First-principles data

We ran PBE on a trigonal Pt₂Ga₃(0001) slab (P-3m1) (film 5.2 angstroms in thickness) and found that its density of states within about 0.2 eV of the Fermi level is 0.397 states/eV per atom. When an orthorhombic Ta₂VC₃(0 0 1) slab (Immm) (film 13.8 angstroms in thickness) is calculated with PBEsol, the density of states within about 0.2 eV of the Fermi level is 0.589 states/eV per atom. We ran rev-vdW-DF2 on 2H-NbS₂ (P6₃/mmc) and found that its density of states within about 0.2 eV of the Fermi level is 0.877 states/eV per atom. We ran PBEsol on an orthorhombic Re₂AlB₂(1 1 0) slab (Cmmm) (film 11.7 angstroms in thickness) and found that its density of states within about 0.2 eV of the Fermi level is 0.494 states/eV per atom.